First-principles data

As₂In₃Sb [P-3m1, trigonal]
functional: PBEsol+D3(BJ)
density of states within about 0.4 eV of the Fermi level: 0.490 states/eV per atom

cubic BP, iron replacing boron, site fraction 1/27
functional: DFT (LDA)
net spin moment of the cell: 1 μB
largest spin moment on one atom: 0.565 μB

Pt₅W (100) [Cmmm, orthorhombic], d_slab = 3.9 Å
functional: DFT (PBEsol)
theoretical band gap: 0.00 eV

Mg₃Sr₄Zn₂ (110) [C2/m, monoclinic], d_slab = 12.8 Å
functional: DFT (r2SCAN)
work function: 2.54 eV

BaCu₂O₂ [I4₁/amd, tetragonal], phosphorus replacing oxygen, site fraction 1/12
functional: DFT (PBEsol)
remark: doubtful: it relaxed to a cell whose proportions differ from the given one's by over 8%
theoretical widest gap near the Fermi level: 0.902 eV
theoretical gap between filled and empty levels: 0.015 eV

IrLa₃Pd₂Sn₃ [P-62m, hexagonal], neutral native lanthanum interstitial, 27 atoms per supercell, pure elements as reference
functional: hybrid DFT (HSE06)
remark: doubtful: it includes the strain energy of another functional's geometry
defect formation energy: 5.25 eV

Br₆Li₂Ru [R-3, rhombohedral]
functional: rev-vdW-DF2
largest spin moment on one atom: 1.314 μB

As₂CrLa, (11-20) surface slab, approximately 8 Å thick, indexed in the unit cell of the ordered structure
functional: DFT (PBEsol)
density of states within about 0.2 eV of the Fermi level: 0.489 states/eV per atom
spin polarisation near the Fermi level: 22.54 %
largest spin moment on one atom: 2.745 μB

F₆NiSn₂, gallium replacing nickel in a sheet, site fraction 1/4
functional: LDA+U
net spin moment of the cell: 5 μB
largest spin moment on one atom: 1.513 μB

CuMn₄S₈ (001) [F-43m, cubic], d_slab = 4.6 Å
functional: WC
remark: not the ground state
net moment: 1.00 μB per atom

BMg₃N₃ [P6₃/mmc, hexagonal], molybdenum replacing magnesium (4-fold site), site fraction 1/24
functional: GW (G₀W₀@r2SCAN)
theoretical widest gap near the Fermi level: 1.996 eV
theoretical gap between filled and empty levels: 1.996 eV

Mg₂SrZn₂ (100) [I4/mmm, tetragonal], d_slab = 8.8 Å
functional: DFT (r2SCAN)
density of states within about 0.2 eV of the Fermi level: 0.684 states/eV per atom